HSE06 hybrid DFT predicts that Na on In's site in InAl7N8 (space group Cm) (an ordered alloy) (remark: the host's gap may be too narrow) has an acceptor ionization energy (-/0) of 1.44 eV and a (-/0) charge transition level below the CBM of 3.10 eV.

HSE06 on r2SCAN geometries gives germanium interstitial in amorphous Ta2O5 (mean over cells' lowest sites) (remark: not checked against measurements; a learned potential made the glass) a (0/2+) charge transition level above the VBM of 4.05 eV.

DD-r2SCAN predicts that Si on N's site next to interstitial H in beta-Si3N4 (space group P63/m) (on the N site with 3 Si neighbours at a mean 1.74 Å, net spin 1 μB at charge -1 and 0 μB at charge -2, in a metastable form at charge -1) (remark: one charge is never the lowest (negative U); the pair isn't bound at some charges) has a (2-/-) charge transition level above the VBM of 4.07 eV and a (2-/-) charge transition level below the CBM of 2.88 eV.

HISS predicts that a nickel-on-zirconium substitution in m-ZrO2 (net spin 2 μB at charge -2 and 1 μB at charge -3) (remark: this method missed its lab check) has a (3-/2-) charge transition level above the VBM of 5.82 eV and a (3-/2-) charge transition level below the CBM of 0.32 eV.

r2SCAN+rVV10 predicts that Lu_W defect in a free-standing 2H-WSe2 monolayer (remark: such values missed their lab check) has a (0/+) charge transition level above the VBM of -0.19 eV, a donor ionization energy (0/+) of 1.89 eV, an ε(+1/0) − E_vac of -5.54 eV, an acceptor ionization energy (-/0) of 0.74 eV, a (-/0) charge transition level below the CBM of 0.96 eV and an ε(0/-1) − E_vac of -4.60 eV.

DD-r2SCAN predicts that a cobalt-on-silicon substitution in β-SiC (net spin 0 μB at charge +1 and 1 μB at charge 0) has a (0/+) charge transition level above the VBM of 1.09 eV and a donor ionization energy (0/+) of 1.51 eV.

r2SCAN with HSE06 band edges gives Cr on Al's site in Al7BN8 (space group Cm) (an ordered alloy, on the 4b site with 4 N neighbours at a mean 1.90 Å) (remark: less sure for a partly filled d or f shell; the host's gap may be too narrow; this method missed its lab check) a (2-/-) charge transition level above the VBM of 4.56 eV and a (2-/-) charge transition level below the CBM of 0.52 eV.

HSE06 on r2SCAN geometries predicts that cobalt interstitial in amorphous Hf2Si2O5N2 (mean over cells' lowest sites) (remark: not checked against measurements; a learned potential made the glass; charge or spin leaves the guest in some cells) has a (2+/3+) charge transition level above the VBM of 0.27 eV.